First-principles data

compound, symmetry, method, result
monoclinic CrP3O9, Cc, r2SCAN+U, average spin moment per Cr atom including induced moments 3 μB
orthorhombic VPN3, Amm2, r²SCAN, average spin moment per V atom including induced moments 0.90 μB
CrZrTaO6, P42nm, r2SCAN+U, average spin moment per Cr atom including induced moments 3 μB
Ca2AlVO5, Cm, r2SCAN+U, average spin moment per V atom including induced moments 2 μB
tetragonal LaGdO2Te, I4mm, r²SCAN, average spin moment per Gd atom including induced moments 7 μB
Cs3MoBr6, P21/c, r2SCAN+U+rVV10, average spin moment per Mo atom including induced moments 3 μB
tetragonal Cs3IrCl7, P4/mbm, r2SCAN+rVV10, average spin moment per Ir atom including induced moments 1 μB
monoclinic CuMn3Cl8, C2/m, r2SCAN+U+rVV10, average spin moment per Cu atom including induced moments 1 μB
monoclinic Ti3V2O9, C2/c, r2SCAN+U, average spin moment per V atom including induced moments 2 μB
Ba3CuTi2O8, C2/m, r2SCAN+U, average spin moment per Cu atom including induced moments 1 μB
trigonal Na3CrCl6, P-31c, r2SCAN+U, average spin moment per Cr atom including induced moments 3 μB
tetragonal Sc3ZrCu4, P4/mmm, r²SCAN, average spin moment per Zr atom including induced moments 0.73 μB